DFT results

- LiSiSe2 in P-1: r²SCANh computed band gap 2.66 eV